{"formula": "(1 1 0) InSe₄Sn₃ surface", "sg": "P4/mmm, no. 123", "case": "14.8 Å thick film", "xc": "GGA-PBEsol", "remark": "doubtful: the k-mesh, or the interpolation on it, may be too coarse", "mean density of states in a window of roughly ±0.2 eV centred on E_F [states/eV per atom]": 0.255}